Crystal  Symmetry  Method  Crystal density [g cm⁻³]  Energy above the convex hull of competing phases [meV atom⁻¹]  Cohesive energy of the solid [eV per atom]
CuHg2BS4  I-42m  r2SCAN+rVV10  6.53  78  3.30